Simulation summary

Formula  Case  Theory  d(P_ads–Rh_surf), shortest [Å]  F-P bond length of the adsorbed species [Å]
PF3 adsorbed on Rh(111) with an O precoverage of 6.0 nm⁻²  1.01 nm² surface supercell  rev-vdW-DF2  2.16  1.57